Simulation summary

Within DFT (PBEsol), TaAl3 [I4/mmm] (D022 structure, in compression along [110], other stresses relaxed) (remark: past the first instability in r2SCAN) is found to have a true compressive stress at 26% compression of 265.0 GPa, a true compressive stress at 28% compression of 313.7 GPa and a true compressive stress at 30% compression of 367.0 GPa.
Within r²SCAN ΔSCF on r²SCAN+rVV10 geometries, a Si atom (in Cl2Si; bonded to 2 Cl, and to N and Ti of the surface) of the adsorbed product of the step SiCl3* → SiCl2* + Cl* (earlier: Si2Cl6 dissociates at its bond to SiCl3; SiCl3 = trichlorosilyl) on clean (100) surface of TiN (adsorption density 0.86 nm⁻²) (remark: not checked against measurements; the program warned about the relaxation's electronic state; the product may have lower forms) is found to have a Si 2p3/2 binding energy shift with respect to Si bound to 3 Cl and another Si in gaseous Si2Cl6 (adsorbate-free surface's work function added) of -5.34 eV, a Si 2p3/2 core-level shift in the initial-state approximation (referenced to Si bonded to 3 Cl and Si in gas-phase Si2Cl6, with the pre-adsorption work function added) of -2.78 eV and a final-state term of the Si 2p3/2 CLS (ref. Si bound to 3 Cl and Si in Si2Cl6 gas, adsorbate-free surface WF added) of -2.56 eV.
Be on Ga's site next to interstitial F in wurtzite GaN [P63mc] (charge -1, spin 1/2, about Cs symmetry, nucleus: F with 1 Be at 1.54 Å, part of the defect, 2.05 Å from the atom with the most spin) was studied in PBEsol on HSE06 geometries, where its Voronoi spin population of the atom equals 0.124 electrons.
Within RPBE at r²SCAN's lattice, interstitial Li in wurtzite ZnO [P63mc] (charge +1, C3v symmetry, atom: the defect's Li, with 3 O and 6 Zn as neighbours) is found to have an Einstein wavenumber ν̃_E in the stiffest direction with the remaining atoms held fixed of 490 cm^-1.
Within ωB97X-D3(BJ), gaseous Ni(N(CH3)2)(tmeda)Cl (tmeda: tetramethylethylenediamine) is found to have a μ_tot of 7.44 D.
Br replacing O in rhombohedral barium titanate [R3m] was studied in DFT (r2SCAN), where its Bader charge on Br for defect charge state q = +1 equals -0.62 e.
[Cu(C6H5O)(H2O)2](aq) (T-shaped, singlet, ligand bound by 1 phenolic O; ligand, in any protonation state: phenolate) was studied in ωB97M-V/SMD//B3LYP-D4 with 12 explicit outer waters, where its sum of IAO charges on the outer-shell water molecules equals 0.02 e.
An interstitial Cl atom in 4H-silicon carbide (4H polytype, +1 charge state, defect concentration 1×10²⁰ cm⁻³, free-carrier scattering neglected, directionally averaged) was studied in PBEsol (partly with r²SCAN force constants) + T-matrix and Boltzmann transport (remark: the same calculation in r2SCAN missed its lab check on dopants that give free carriers; the defect's scattering is probably a little low), where its lattice thermal conductivity κL at 300 K for a boundary mean free path of 20 nm equals 24.5 W m⁻¹ K⁻¹, its lattice thermal conductivity κL at 300 K for a boundary mean free path of 100 nm equals 52.1 W m⁻¹ K⁻¹ and its lattice thermal conductivity κL at 300 K for a boundary mean free path of 1000 nm equals 95.0 W m⁻¹ K⁻¹.
N on O's site next to Zn on In's site in bixbyite In2O3 [Ia-3] (charge +2, C1 symmetry, local vibrational mode: the only one, mainly a stretch of O-N) was studied in DFT (r2SCAN) (remark: its lab check passed, but had no case like this), where its ν_harm(¹⁵N) − ν_harm(¹⁴N) for isotopic substitution of the defect N equals -24.7 cm^-1 and its change in harmonic vibrational frequency on ¹⁸O labelling of one ¹⁶O lying 1.26 Å from the N of the defect equals -36.4 cm^-1.
an interstitial Fe solute atom in hydrogenated amorphous silicon carbonitride SiCN:H (39% H) (charge state +3, averaged over the lowest-energy site in each cell) was studied in DFT (r2SCAN) (remark: the glass is a bond-switching model; charge or spin leaves the guest in some cells; an electronic state is unsure), where its Bader partial charge of iron equals 1.32 e and its spin moment of the whole cell (N↑ − N↓) equals 4 μB.
subsurface O interstitial in Rh(100) (O areal density 1.7 nm⁻², energetically preferred site in the top 2.15 Å of the solid) was studied in RPBE on rescaled rev-vdW-DF2 geometries (remark: the same calculation in rev-vdW-DF2 missed its lab check on pure metals), where its absorption energy E_abs (O from gaseous H2O minus H2, negative values exothermic) equals 2.99 eV and its relative energy vs. surface O equals 2.34 eV.
the aqueous cleavage of the Si-H bond of SiH-H on an edge of a ten-atom cage cut from silicon and capped with H, as on a (100) face (a cluster model of silicon) by water (helped by H3PO4) (3 further explicit waters, etchant at 1 mol/L, direct path with no adduct) was studied in r²SCAN-D4/SMD//B3LYP-D4 (remark: this method missed its lab check; the change with temperature is unreliable), where its log10 of the Eyring rate constant per bond (s⁻¹) at 80 °C and 1 M etchant equals -7.6 and its log10 of the Eyring rate constant per bond (s⁻¹) at 160 °C and 1 M etchant equals -5.8.
flat-held layered hexagonal ZnO containing Se substituents on 8.33% of anion sites (fully relaxed Zn48O44Se4 supercell) was studied in DFT (r2SCAN) (remark: not checked against measurements), where its energy relative to the wurtzite-type (B4) structure equals 180.3 meV per formula unit.
A surface Si atom (bonded to 3 Si, and to Ni of the adsorbate; 1.3 Å below the adsorbate-free surface's top heavy atom; one of 2 alike) beside the adsorbed product of the step Si-H* + NiCp2 → Si-Ni(C5H5)* + CpH on silicon (100) surface in the 2×1 reconstruction with one hydrogen atom bonded to each dimer atom (adsorption density 0.85 nm⁻²) was studied in PBEsol ΔSCF on r²SCAN+rVV10 geometries (remark: its lab check passed, but had no case like this; the product may have lower forms), where its Si 2p3/2 BE (vs. E_vac of the adsorbate-free surface, one-point calibration to experiment) equals 104.02 eV and its ΔBE(Si 2p3/2) vs. the substrate peak equals 0.03 eV.
An ordered monolayer of the amine C12H27N (R-NH2 → RNH2*, R = dodecyl) on bare rutile TiO2(110) was studied in optB88-vdW on rev-vdW-DF2 geometries (remark: not checked against measurements; sensitive to the slab's thickness; a small difference, which magnifies errors), where its grafting energy per additional molecule between grafting densities of 2.61 and 3.49 nm⁻² (negative = favourable) equals -2.0 eV.
IrCl3 adsorbed on Ir(111) precovered with 11.6 Al per nm² (1.03 nm² cell) was studied in optB88-vdW//rev-vdW-DF2 (remark: the same calculation in rev-vdW-DF2 missed its lab check on clean surfaces; an adsorbed state may be short-lived; it may split as it lands; the search may have missed a lower arrangement of the layer), where its adsorption energy (negative values indicate binding) equals -5.94 eV.
Within DFT (r2SCAN), an additional bismuth atom in the amorphous Ta4N5 matrix (relaxation started from the biggest holes in the network, averaged over sites) (remark: this method missed its lab check; a learned potential made the glass; single hops understate the barrier to diffusion) is found to have an Em of the easiest single hop of 3.27 eV.
Within PBEsol ΔSCF on r²SCAN+rVV10 geometries, a C atom (bonded to 3 H and N; one of 2 alike) of intact adsorbed SiMe3(NMe2) on surface-fluorinated monoclinic HfO2(001) bearing 7.6 bridging fluorine atoms per square nanometer (adsorption density 0.95 nm⁻²) (remark: its lab check passed, but had no case like this; one of several forms of this termination; the surface is metastable, as it has a lower form) is found to have a C 1s BE (vs. E_vac of the adsorbate-free surface, one-point calibration to experiment) of 290.85 eV.
Within TASK on r²SCAN geometries, Mn-substituted InAs (F-43m, 3.12% Mn occupancy on the In site, 5.6×10²⁰ cm⁻³) (ordered neutral dopants, r2SCAN+rVV10 lattice parameters of the pristine host, spin-orbit coupling neglected) (remark: the same calculation in HSE06 missed its lab check) is found to have a theoretical Eg(doped) − Eg(undoped), taken between host-like band edges of 0.044 eV.
Within rev-vdW-DF2, Ti/ZrN(100) (single adatom, bare surface) (remark: the same calculation in r2SCAN+rVV10 missed its lab check on barriers; the program warned about an electronic state) is found to have a surface migration energy by the hopping mechanism, easiest direction of 0.879 eV.
Within rev-vdW-DF2//r²SCAN+rVV10, the reaction Ba(NH3)2* + 2 F* → Ba vacancy + BaF2(NH3)2(g) at a top Ba atom (originally bonded to 7 F) on BaF2(111) surface (A = 1.48 nm² per surface cell) (remark: not checked against measurements) is found to have an E_des of the etch product of 4.99 eV.
Within LAK on r²SCAN geometries, an O atom (bonded to 3 In and 1 Ga; 2.69 Å from the defect) at interstitial H (charge -1; as a hydroxyl; nearest metals In at 2.5 Å, Ga at 2.7 Å, In at 2.8 Å, In at 2.8 Å and In at 3.1 Å) in amorphous In-Ga oxide (In:Ga = 3:1) (remark: such values missed their lab check; a learned potential made the glass; metals trap two of the electrons, and in HSE06 such forms are almost never as stable as charge +1) is found to have a C_Q (e²qQ/h) of ¹⁷O of 2.61 MHz.
anatase TiO2 (101) (bulk I41/amd, free-standing slab, 6 cation layers) (2×1, bare, 1 Ge for Ti per cell (39 Å²), dopants in the cation layer just beneath the outermost one) was studied in r²SCAN on r²SCAN+rVV10 geometries (remark: not checked against measurements), where its solution energy (taking up rutile GeO2 and giving off rutile TiO2) equals 0.323 eV per Ge and its E_vac offset change vs. undoped film (dopant-side face − far face) equals -0.02 eV.
Tc replacing Ge in rutile germanium dioxide [P42/mnm] (charge +1, spin 1, about C2h symmetry, nucleus: Ge with 6 O at 1.85 to 1.91 Å, 3.48 Å from the atom with the most spin, mean of 4 alike) was studied in PBEsol on HSE06 geometries (remark: the ground state is unsure; the isotropic part lacks core polarization), where its isotropic component of the germanium-73 hyperfine tensor equals -3.76 MHz and its ⁷³Ge anisotropic hf coupling A_aniso (A∥ = A_iso + 2A_aniso) equals -0.22 MHz.